SrAlB₂O₆ (R-3), at 4 gigapascals by DFT-PBEsol → volume 10.4 Å³/atom
rutile WO2 (P42/mnm), at 1.5 GPa by DFT-r2SCAN → volumetric strain -0.448 %